DFT results

CuAl<sub>5</sub>O<sub>8</sub> (space group F-43m) / PBEsol / conduction-band effective mass: 0.37 m_0
Hf<sub>2</sub>Ti<sub>2</sub>N<sub>3</sub> (space group I4/mmm) / MACE-MPA-0 (machine-learned potential) / mean atomic volume: 12 A^3/atom
In<sub>2</sub>BNP<sub>2</sub> (space group Cm), at the lattice parameters of Ga<sub>2</sub>BNP<sub>2</sub> / LDA / theoretical energy band gap: 0.0 eV
Sr<sub>2</sub>TaO<sub>4</sub> (space group I4/mmm), at a pressure of 2 GPa / MACE-MPA-0 (machine-learned potential) (remark: without LO-TO splitting) / highest optical phonon frequency at Γ: 595 cm-1